transition-state theory on rev-vdW-DF2 on r2SCAN+rVV10 geometries gives one He atom in a-SiO2 after densification (remark: not checked against measurements; the glass is a bond-switching model; uncertain by an order of magnitude or more; a real film may be far more permeable) a log10 P (P in mol m⁻¹ s⁻¹ Pa⁻¹, dilute gas, 25 °C, median of 5 cells) of -22.8, a log10 P (P in mol m⁻¹ s⁻¹ Pa⁻¹, dilute gas, 200 °C, median of 5 cells) of -19.3, a log10 P (P in mol m⁻¹ s⁻¹ Pa⁻¹, dilute gas, 400 °C, median of 5 cells) of -17.5 and a log10 P (P in mol m⁻¹ s⁻¹ Pa⁻¹, dilute gas, 900 °C, median of 5 cells) of -15.6.